First-principles data

compound, symmetry, case, functional, remark, density of states within about 0.2 eV of the Fermi level [states/eV per atom]
Ti3Co2Cu2, I4/mmm, at 3 GPa, r²SCAN, doubtful: two programs disagree under PBEsol, 0.682